DFT results

Crystal	Symmetry	Case	Theory	Remark	Result
reaction Ru(cyclo[CH₂CHCHCHCHCH])* → Ru* + cyclo[CH₂CHCHCHCHCH]* on Ru(101̄5) precovered with 11.8 O per nm²	-	1.35 nm² surface supercell	r²SCAN+rVV10//rev-vdW-DF2	the same calculation in rev-vdW-DF2 missed its lab check on clean surfaces' barriers; the layer rearranges into a higher form than its reference, and a lower one may exist; an adsorbed state may be short-lived; the barrier may be too high, as the path starts above the reactants' lowest state; the search may have missed a lower arrangement of the layer; a lower path may have been missed; only an estimate, as no saddle converged	reverse activation barrier from the separately adsorbed products 1.30 eV
CpMo(CO)2(allyl) + AlH(CH₃)₂ → CpMo(CO)2H + Al(CH₂CHCH₂)(CH₃)₂ exchange in the gas phase	-	-	transition-state theory with Eckart tunneling on ωB97M-V//ωB97X-D3(BJ)	not checked against measurements	log10 of the rate constant in cm³ molecule⁻¹ s⁻¹ (100 °C, high-pressure limit) -26.2; log10 of the rate constant in cm³ molecule⁻¹ s⁻¹ (200 °C, high-pressure limit) -23.7; log10 of the rate constant in cm³ molecule⁻¹ s⁻¹ (300 °C, high-pressure limit) -22.1; log10 of the rate constant in cm³ molecule⁻¹ s⁻¹ (400 °C, high-pressure limit) -21.1
Si/RuO₂(110) (single adatom, bare surface)	-	-	transition-state theory on rev-vdW-DF2	the same calculation in r2SCAN+rVV10 missed its lab check on barriers	rate per path of hopping in the second easiest direction (25 °C) 7.5e-11 s⁻¹; rate per path of hopping in the second easiest direction (100 °C) 2.7e-06 s⁻¹; rate per path of hopping in the second easiest direction (250 °C) 0.42 s⁻¹; rate per path of hopping in the second easiest direction (400 °C) 320 s⁻¹
interstitial Bi in amorphous Ta₄N	-	relaxed from the largest voids, site-averaged	r2SCAN	a learned potential made the glass	Bader charge of Bi (at the easiest hop's saddle) -0.76 e; Bader volume of Bi (at the easiest hop's saddle) 24.8 Å³; magnetic moment of Bi (at the easiest hop's saddle) 0 μB; distance from Bi to its nearest atom (at the easiest hop's saddle) 2.66 Å
formation of [Co(C₁₀H₈N₂)(H₂O)₄]²⁺ from [Co(H₂O)₆]²⁺ and C₁₀H₈N₂ with release of 2 H₂O in aqueous solution	-	ligand, in any protonation state: 2,2′-bipyridine	PBE0-D3(BJ)/SMD//B3LYP-D4 with 12 explicit outer waters	the same calculation in ωB97M-V/SMD missed its lab check; the method's mean absolute error on like measurements is 3.3 log units	log10 of the binding constant at 25 °C 12.6
substrate-free ZrO₂ film 6 cation layers thick, cut parallel to the (001) plane of the monoclinic P21/c crystal	-	2×1 cell, bare, doped with 1 N for O and 1 F for O per 54 Å² cell, dopants in the outermost cation layer	r²SCAN+rVV10	this method missed its lab check	segregation energy from the film's middle (negative if favorable) -0.805 eV per N
fluorinated monoclinic HfO2(-111), with 18.3 F per nm²	-	ligand transfer F* + CH3COOH → CH3COO* + HF, which hands CH3COO to a top Hf atom (originally bonded to 5 F and 3 O), 1.31 nm² cell	r²SCAN+rVV10	not checked against measurements; other bonds change too; the ligand ends on another atom; the starting site has a lower form; the surface is metastable, as it has a lower form	reaction energy (from the separated reactants to the separated products) -0.63 eV
pristine Ta(110)	-	C atom (in C5H12AlO; bonded to 3 H and Al) of reacted AlMe2(OiPr) (split into C5H12AlO (on Ta) and H (on Ta)), surface concentration Γ = 0.81 nm⁻²	RPBE ΔSCF on r²SCAN+rVV10 geometries	not checked against measurements; other products may be lower; a charge-transfer final state, so the main line may lie higher	core-level C 1s binding-energy shift (relative to C bonded to 3 H and Al in gaseous AlMe2(OiPr), after adding the adsorbate-free surface's work function) -1.10 eV
AlAs	F-43m	Mg on Al's site at the Al core of the 30° Shockley partial, Burgers vector 1/6⟨112⟩, line along ⟨110⟩, glide plane (111), core structure: glide set, with its core atoms paired along the line, one defect per 16.1 Å of line	HSE06 on r²SCAN geometries	not checked against measurements; includes the potential of a charged line, which depends on the cell	transition level above the bulk valence band (+1/-1, at the core) 1.30 eV
amorphous In-Ga oxide (In:Ga = 1:2)	-	O atom (bonded to 4 Ga at 1.88 to 2.08 Å), defect-free, quenched sample 3	r2SCAN	such values missed their lab check; a learned potential made the glass	quadrupole coupling C_Q of ¹⁷O -2.98 MHz; field-gradient asymmetry η 0.79
wurtzite gallium nitride	-	fluorine-beryllium pair (Fᵢ–Be_Ga), charge 0, C1 symmetry, atom: the defect's F, with 1 N and 1 Be as neighbours	r2SCAN	-	bond angle N-F-Be 141 degrees
N₂H₄ on the Rh(111) surface at a hexafluoroacetylacetonate precoverage of 1.3 nm⁻²	-	1.57 nm² cell, hfac: hexafluoroacetylacetonate	RPBE//rev-vdW-DF2	the same calculation in rev-vdW-DF2 missed its lab check on clean surfaces; the clean surface's cell may differ in width	change in adsorption energy from the clean surface (positive if weaker) -0.50 eV
sinoite (disilicon dinitride oxide)	-	oxygen-boron pair (O_N–B_Si), charge -1, spin 1/2, about C1 symmetry, nucleus: N with 1 B at 1.54 Å and 2 Si at 1.70 to 1.71 Å, 1.54 Å from the atom with the most spin	DD-PBE0 on HSE06 geometries	this charge is never the stable one	isotropic ¹⁴N hyperfine coupling a 13.2 MHz; axial ¹⁴N hyperfine coupling b (A∥ = a + 2b) 2.55 MHz; quadrupole coupling eQVzz/h of ¹⁴N -2.12 MHz; net spin on the atom (in its Voronoi cell) 0.060 electrons
AlH₃F* → AlH₃* + F* on Al/Ru-terminated RuAl(110)	-	-	rev-vdW-DF2	-	Al-F distance in the transition state (breaking bond) 2.87 Å; magnitude of the transition state's imaginary frequency (rigid slab) 38 cm-1; net Bader charge on the adsorbate in the transition state -0.26 e; zero-point correction to the forward barrier -0.05 eV
P at an Ru site in a-Ru₄₆W₂₈N₂₆	-	averaged over sites	RPBE on r²SCAN geometries	not checked against measurements; a learned potential made the glass; only 2 sites gave a value	substitution energy (against bulk P and bulk Ru) -0.94 eV
hexagonal Ta₅N₆	P6₃/mcm, No. 193	bound H–vacancy pair, with the vacancy on the N site,, H adjacent to 4 Ta	PBEsol on rescaled r²SCAN geometries	not checked against measurements; the real crystal is probably full of vacancies, unlike this ideal one	binding energy of interstitial H to the vacancy (positive if they attract, without zero-point energy) 1.28 eV; binding energy of interstitial H to the vacancy (positive if they attract, with zero-point energy from r2SCAN) 1.43 eV
reaction Al(CH3CH(CH2)CH3)2(Cp)* → Al(CH3CH(CH2)CH3)(Cp)* + CH3CH(CH2)CH3* on Al-terminated D023-ZrAl3(110)	-	-	rev-vdW-DF2	this method missed its lab check	activation barrier from the adsorbed reactant 0.11 eV; energy of the transition state relative to the gas-phase reactant -1.26 eV
initially bare tetragonal SrTiO3(001), SrO-ended, after replacing 14.9 O per nm² by S	-	surface unit cell of 1.21 nm²	r²SCAN+rVV10	a rebuilt layer, which a real surface needn't reach; from a provisional projection; the slab may be too thin	mean ICOHP of the intact back bonds to O before the modification (surface Sr bonded to 1 S of the added atoms) -0.55 eV; mean ICOHP of the intact back bonds to O after the modification (surface Sr bonded to 1 S of the added atoms) -0.60 eV
amorphous Ga-Zn oxide (Ga:Zn = 1:2)	-	O atom (bonded to 1 Ga and 2 Zn; 3.77 Å from the defect) at an O vacancy holding one H (charge +1; as H on metal; the missing O was bonded to 1 Ga and 3 Zn; nearest metals Zn at 1.7 Å, Zn at 2.3 Å, Zn at 2.5 Å, Zn at 2.6 Å and Ga at 3.3 Å)	r2SCAN	such values missed their lab check; a learned potential made the glass; includes a lasting rearrangement of the glass	quadrupole coupling C_Q of ¹⁷O 4.61 MHz; field-gradient asymmetry η 0.47
reaction SiH2Cl2* → SiH2Cl* + Cl* on Ni-terminated δ-Ni2Si(100) (axes b < a < c) precovered with 5.7 Cl per nm²	-	1.05 nm² surface supercell	RPBE//rev-vdW-DF2	the barrier may be too high, as the path starts above the reactants' lowest state	reverse activation barrier from the separately adsorbed products 0.86 eV; energy of the transition state relative to the gas-phase reactant 0.80 eV; energy of the transition state less that on the clean surface, both relative to the gas 1.13 eV
SiH₂Cl₂* → SiHCl₂* + H* on a RuSi(110) slab (CsCl type, Ru/Si-terminated) with a preadsorbed Si coverage of 14.4 nm⁻²	-	0.97 nm² surface supercell	rev-vdW-DF2	this method missed its lab check on clean surfaces' barriers; the surface itself rearranges	reverse activation barrier from the separately adsorbed products 1.18 eV
cation-deficient wurtzite Zn₀.₆₇Mg₀.₃₃O with 4.17% of cation sites vacant to compensate In on 8.33% of cation sites	-	zero stress, one Zn₂₆Mg₁₆In₄O₄₈ SQS supercell, best unconstrained minimum-energy path found for switching 48 f.u.	r²SCAN+rVV10	the saddle is unconfirmed	volume per cation site (at the transition state) 23.43 Å³; c/a ratio (at the transition state) 1.426; calculated band gap (at the transition state) 1.8 eV
a-GaZnO (Ga:Zn = 2:1)	-	O atom (bonded to 3 Ga; 3.00 Å from the defect) at an O vacancy holding one H (charge +1; as H on metal; the missing O was bonded to 2 Ga and 1 Zn; nearest metals Ga at 1.7 Å, Zn at 1.8 Å, Ga at 3.0 Å, Zn at 3.3 Å and Ga at 3.5 Å)	r2SCAN	such values missed their lab check; a learned potential made the glass	quadrupole coupling C_Q of ¹⁷O 4.36 MHz; field-gradient asymmetry η 0.63
orthorhombic TiSi (titanium monosilicide)	Pnma, No. 62	vacancy-mediated migration of cobalt, replacing silicon, paired with a silicon vacancy, with b < c < a	optB86b-vdW on r²SCAN geometries	not checked against measurements	solute-vacancy binding energy (positive if they attract) 0.30 eV
amorphous mixed oxide of indium, gallium and zinc in the atomic proportions 3:2:1	-	Zn atom (bonded to 5 O; 3.55 Å from the defect) at an O vacancy (charge 0; the missing O was bonded to 1 In and 2 Ga; nearest metals Ga at 1.5 Å, Ga at 1.7 Å, In at 2.7 Å, Ga at 3.3 Å and Zn at 3.6 Å)	r2SCAN	such values missed their lab check; a learned potential made the glass	quadrupole coupling C_Q of ⁶⁷Zn 25.4 MHz; field-gradient asymmetry η 0.74
β-gallium oxide	-	iron-carbon pair (Fe_Ga–C_O), charge +3, spin 2, on the Ga site with 6 O at a mean 2.00 Å and the O site with 3 Ga at a mean 1.87 Å, about Cs symmetry, nucleus: Ga with 5 O at 1.88 to 2.03 Å, 3.52 Å from the atom with the most spin, mean of 2 alike	PBEsol on HSE06 geometries	the isotropic part lacks core polarization	isotropic ⁶⁹Ga hyperfine coupling a 13.9 MHz; axial ⁶⁹Ga hyperfine coupling b (A∥ = a + 2b) 0.82 MHz
(100) TiO₂/SiO₂ SL (anatase)	-	2 and 1 cation planes in turn, stress-free, space group P1, the ideal anatase cell's axes	PBEsol on r²SCAN+rVV10 geometries	this method missed its lab check	optical permittivity along a 5.40; optical permittivity along b 5.54; optical permittivity along c 5.11
cubic ZrC (zirconium carbide)	Fm3̄m, No. 225	indium interstitial	PBEsol on r²SCAN geometries	not checked against measurements; it pushes an atom of C off its site	solution energy (against bulk In) 8.03 eV
reaction Ti(CH3)Cl3* → Ti(CH2)Cl3* + H* on Al-terminated γ-TiAl(110) precovered with 8.8 Cl per nm²	-	1.37 nm² surface supercell	rev-vdW-DF2	the layer has a lower arrangement that the search missed; the surface itself rearranges; counts from the reactant's rearranged layer; the search may have missed a lower arrangement of the layer; may include a further rebuilding of the surface; the layer is metastable	C-H distance in the transition state (breaking bond) 1.61 Å; magnitude of the transition state's imaginary frequency (rigid slab) 1370 cm-1; net Bader charge on the adsorbate in the transition state -1.04 e; zero-point correction to the forward barrier -0.20 eV
oxygen at an interstitial site near the junction of orthorhombic-phase HfO₂(100) and amorphous SiO₂	-	0.5 Å from interface 1 inside amorphous SiO₂, coordinated by 1 Hf + 1 O in the +1 charge state and by 1 Hf + 1 Si in the -2 state	HSE06	one site in one model	net spin moment (charge state 0) 0.00 μB; length of the O atom's shortest bond, to O (charge state 0) 1.456 Å; intrinsic atomic orbital (IAO) charge of the O atom (charge state 0) -0.41 e
(101) face of α-cristobalite (SiO₂) bearing 4.9 single silanols (≡Si–OH) per square nanometre	-	reaction O-W(NtBu)2(NMe2)* + H2O + H2O → O-W(NtBu)2(OH)* + HNMe2 + H2O (co-reactant's ligand exchange; following O-H* + W(NtBu)2(NMe2)2 → O-W(NtBu)2(NMe2)* + HNMe2; the grafted W is bonded to one O of the surface), 1.63 nm² surface cell	transition-state theory on r²SCAN+rVV10	this method missed its lab check on barriers; the products lie above the transition state	log10 of the rate constant of crossing the barrier in s⁻¹ (from the adsorbed state, 100 °C) 7.8; log10 of the rate constant of crossing the barrier in s⁻¹ (from the adsorbed state, 200 °C) 8.1; log10 of the rate constant of crossing the barrier in s⁻¹ (from the adsorbed state, 300 °C) 8.3; log10 of the rate constant of crossing the barrier in s⁻¹ (from the adsorbed state, 400 °C) 8.4
bare W(110) surface	-	band of the antisymmetric N-C stretch of CH3 bonded to N (mixed with the rock of CH3 bonded to N; the lower in wavenumber of 2 such; one mode per cell) at the reacting site after the step SiMe3(NMe2) → SiMe3* + NMe2*, 1.1 nm² supercell	PBEsol	the product may have lower forms	mean length of the stretching bonds 1.467 Å